First-principles data

1. GaSe, neutral Se-site vacancy in a sheet, 36-atom supercell, Se-rich conditions: PET-OMat-S (machine-learned potential) formation energy 2.7 eV